DFT results

r²SCAN+U predicts that Ni10Ge3O16 (R-3m) has an E_f of -1.49 eV/atom. r²SCAN+rVV10 predicts that CaLuAgTe3 (R3m) has an E_f of -1.26 eV/atom. DFT (r2SCAN) gives La2Fe3O7 (P21) an E_f of -2.48 eV/atom. DFT (r2SCAN) predicts that Ni3Cu3Te (P3) has an E_f of 0.07 eV/atom. r²SCAN+rVV10 predicts that HgZn2O3 (Cmc21) has an E_f of -1.20 eV/atom. DFT (r2SCAN) predicts that Ba2SrAl2N4 (P2/c) has an E_f of -1.14 eV/atom. r²SCAN+rVV10 predicts that InZr3F13 (R-3m) has an E_f of -3.78 eV/atom. DFT (r2SCAN) gives ScCo2Sn (P4/mmm) an E_f of -0.34 eV/atom. r²SCAN+rVV10 predicts that CuGe2Sb2 (P3m1) has an E_f of 0.25 eV/atom. DFT (r2SCAN) predicts that CePtAl (Imm2) has an E_f of -1.01 eV/atom. r²SCAN+rVV10 gives Li6SbN (Cmme) an E_f of -0.53 eV/atom. r²SCAN+U+rVV10 gives Cu3Si4O10(OH)2·H2O (P1) an E_f of -2.00 eV/atom. r²SCAN+rVV10 predicts that ZnScInSe4 (P21/m) has an E_f of -1.18 eV/atom. r²SCAN+U gives ZrTiVO6 (Pca21) an E_f of -3.18 eV/atom. r²SCAN+rVV10 gives MgRh2Sb2 (P3m1) (spin polarisation off) an E_f of -0.51 eV/atom. DFT (r2SCAN) predicts that ZrVZn (R3m) has an E_f of -0.17 eV/atom.